DFT results

Calculations on MnAuHf (space group I4mm) (constrained to the HfPdMn lattice) with HISS yield a computed Eg of 0.0 eV. With HSE06, we obtain for HfPdAgAl (space group P42/mmc) a computed Eg of 0.0 eV.